DFT results

| compound | method | length of the longest C-C bond within the adsorbed species [Å] |
|---|---|---|
| Ti(N(CH3)2)CpN adsorbed on N/Ti-terminated TiN(100) | rev-vdW-DF2 | 1.44 |
| Mo((CH3)3CN)2(CH3NCH2)(N(CH3)2) adsorbed on Mo(111) | rev-vdW-DF2 | 1.56 |